First-principles data

cubic Mo [Im-3m, No. 229], substitutional-interstitial W-O pair (W on the Mo site), 108-atom host supercell, defects separated by 1.94 Å, no host atom adjacent to both, 4 molybdenum atoms next to the oxygen / r²SCAN / closest O-Mo contact: 1.94 angstrom